DFT results

Q: What does r2SCAN on HSE06 geometries give for the Au–Ga complex (Au_Si–Ga_Si) in diamond cubic Si in Fd3̄m, No. 227 (charge -1, spin 1/2, about Cs symmetry, nucleus: Si with 4 Si at 2.32 to 2.36 Å, 4.69 Å from the atom with the most spin, mean of 2 alike)?
A: The net unpaired spin inside the atomic Voronoi polyhedron is 0.018 electrons.

Q: What does optB88-vdW//rev-vdW-DF2 give for Cu(P(CH3)3)(acac) adsorbed on Al-terminated θ-CuAl2(001) precovered with 5.5 CH3 per nm² (1.83 nm² cell, acac: acetylacetonate) (remark: the same calculation in rev-vdW-DF2 missed its lab check on clean surfaces; the surface itself rearranges; the layer rearranges into a higher form than its reference, and a lower one may exist; it may split as it lands)?
A: The chemisorption or physisorption energy (negative if bound) is -3.21 eV.

Task: estimate the DFT-LDA result for polar orthorhombic ZrO₂ with Sn substituting for 6.25% of the cations ((111) film at +2% biaxial strain, one quasi-random Zr30Sn2O64 cell, uniform polarization reversal with oxygen crossing the cation planes, through Pbcm) (remark: not checked against measurements).
Answer: polarisation switching barrier 156.8 meV per formula unit, energy difference between the reversed and initial states at fixed dopant positions 4.7 meV per formula unit and ferroelectric polarization P_s along c, half of the total reversal 2P_s 72.0 μC cm⁻²

Task: estimate the r2SCAN meta-GGA result for a Si dangling bond (backed by two Si and one Ge, a model of the Pb1 centre) near the interface of SiO₂ on Si₀.₅Ge₀.₅(001) coherently strained to Si (1.0 Å into the Si0.5Ge0.5 from interface 1, total charge -1, reaction: Si-H → bare Si + H in a nearby bond) (remark: one path at one site in one model; the bonds that change differ from those named; only H's modes are counted; the same calculation in HSE06 missed its lab check).
Answer: ZPE correction to E_a,fwd with ordinary hydrogen (protium) -0.121 eV, change in forward barrier height due to zero-point energy, deuterated -0.086 eV, ZPVE correction to the reverse reaction barrier with H -0.105 eV, change in reverse barrier height due to zero-point energy, D case -0.074 eV, reaction ZPE change, products minus reactants, with ¹H -0.016 eV and ZPE correction to the reaction energy (D) -0.011 eV